First-principles data

With DFT-r2SCAN, we obtain for V_N near the SiO2/Si3N4 interface (1.1 Å from interface 1 in a-SiO2, coordinated by 3 Si, E_F at the a-Si3N4 VBM, chemical potential referenced to N2 molecules) (remark: one site in one model; the defect moves or rebonds away from this site; not converged with the cell's size; not checked against measurements) a defect formation energy in charge state +1 of 1.40 eV.

With RPBE//rev-vdW-DF2, we obtain for AlH3Cl adsorbed on Ru(0001) (remark: the same calculation in rev-vdW-DF2 missed its lab check) a reaction energy of formation from solid aluminum, gaseous HCl and gaseous H2 of -3.63 eV.